DFT (r2SCAN) run on LuSF in R-3m, +1.12% shear strain between [0001] and [11-20] finished: mean NN distance = 2.481 angstrom, shortest S–neighbor distance in the first coordination shell = 2.675 angstrom, largest S–ligand distance in the first coordination shell = 2.702 angstrom
DFT (PBEsol) run on Ta3Cr4 in I4/mmm, on the lattice of Ta3Nb4 finished: mean NN distance = 2.801 angstrom, ⟨d⟩ from the Cr site to its 8 NNs = 2.824 angstrom
DFT (PBEsol) run on ZrSiO4 (zirconium(IV) silicate) in Pmmm, on the lattice of GeSiO4 finished: mean NN distance = 1.771 angstrom, ⟨d⟩ from the Zr site to its 6 NNs = 1.911 angstrom
DFT (PBEsol) run on LiBGeO4 in I-4, +1% biaxial strain in the (110) plane, other dimensions held finished: mean NN distance = 1.596 angstrom, shortest Li–neighbor distance in the first coordination shell = 2.006 angstrom, largest Li–ligand distance in the first coordination shell = 2.016 angstrom
r²SCAN+rVV10 run on TiWSe4 in P2/m, on the lattice of HfWSe4 finished: mean NN distance = 2.561 angstrom, ⟨d⟩ from the Ti site to its 6 NNs = 2.569 angstrom
r²SCAN+rVV10 run on W2TiMoS8 in P3m1, +1.6% biaxial strain in the (0001) plane, other dimensions held finished: mean NN distance = 2.425 angstrom, shortest W–neighbor distance in the first coordination shell = 2.428 angstrom, largest W–ligand distance in the first coordination shell = 2.429 angstrom
DFT (r2SCAN) run on V3Fe in Pm-3n, on the lattice of V3Rh finished: mean NN distance = 2.446 angstrom, ⟨d⟩ from the Fe site to its 12 NNs = 2.657 angstrom
DFT (r2SCAN) run on δ′-dititanium nitride, +2.4% uniaxial strain along [001], other dimensions held finished: mean NN distance = 2.076 angstrom, shortest N–neighbor distance in the first coordination shell = 2.076 angstrom, largest N–ligand distance in the first coordination shell = 2.078 angstrom
DFT (PBEsol) run on MgCo2 in Fd-3m, spins tetrahedral finished: mean NN distance = 2.517 angstrom
rev-vdW-DF2 run on TiMn2Se6 in P-3m1, on the lattice of TiMn2S6 finished: mean NN distance = 2.435 angstrom, ⟨d⟩ from the Se site to its 3 NNs = 2.435 angstrom
r²SCAN+D3(BJ) run on Hf3ZrS4Se4 in P-3m1, on the lattice of Hf3TiS4Se4 finished: mean NN distance = 2.592 angstrom, ⟨d⟩ from the Zr site to its 6 NNs = 2.657 angstrom
DFT (r2SCAN) run on BaCdAsF in P4/nmm, on the lattice of BaCdSbF finished: mean NN distance = 2.785 angstrom, ⟨d⟩ from the As site to its 4 NNs = 2.845 angstrom
DFT (PBEsol) run on La2ScLuO6 in Pm, on the lattice of La2YLuO6 finished: mean NN distance = 2.201 angstrom, ⟨d⟩ from the Sc site to its 7 NNs = 2.324 angstrom
DFT (PBEsol) run on Mn5B2Ga in I4/mcm, on the lattice of Mn5B2Si finished: mean NN distance = 2.125 angstrom, ⟨d⟩ from the Ga site to its 10 NNs = 2.414 angstrom
DFT (r2SCAN) run on Hf2Ru in I4/mmm, on the lattice of Nb2Ru finished: mean NN distance = 2.716 angstrom, ⟨d⟩ from the Hf site to its 14 NNs = 2.976 angstrom
DFT (r2SCAN) run on Hf3Ru in Pm-3n, on the lattice of Nb3Ru finished: mean NN distance = 2.646 angstrom, ⟨d⟩ from the Hf site to its 14 NNs = 2.986 angstrom